Computed values

Task: estimate the r2SCAN+rVV10 result for a (001) slab of Hf₂Pt₂SnGe (space group Pmn2₁, No. 31) (remark: perhaps lowered by a distortion).
Answer: surface energy 1.76 J/m²

Q: What does r2SCAN+rVV10 give for a (132) slab of HgBe₄S₅ (space group I-4, No. 82)?
A: The surface energy is 0.70 J/m².